First-principles data

We ran HSE06 on r2SCAN geometries on a Ga atom (bonded to 4 O; 2.72 Å from the defect) at an O vacancy (charge +2; the missing O was bonded to 1 In and 2 Ga; nearest metals Ga at 2.2 Å, In at 2.5 Å, Ga at 2.7 Å, Ga at 3.2 Å and In at 3.7 Å) in amorphous InGaZnO<sub>4</sub> cooled from the melt at 3 K/ps (remark: such values missed their lab check; a learned potential made the glass; includes a lasting rearrangement of the glass) and found that its C_Q (e²qQ/h) of ⁷¹Ga is 16.4 MHz.